Simulation summary

| crystal | symmetry | system | theory | remark | ionization potential, lower of its 2 distinct values [eV] | highest of the 2 distinct vacuum-referenced ionization energies [eV] |
|---|---|---|---|---|---|---|
| zinc selenide (ZnSe) | F-43m | (111) face, 19.6 Å thick slab, stepped cut, 8.02 × 8.02 Å surface cell, γ = 60° | r²SCAN | may depend on the slab's thickness; may be a surface state | 5.34 | 5.63 |
| aluminum nitride (AlN) | F-43m | (111) face, 20.2 Å thick slab, stepped cut, 6.18 × 6.18 Å surface cell, γ = 60° | r²SCAN | may depend on the slab's thickness; may be a surface state | 4.08 | 5.01 |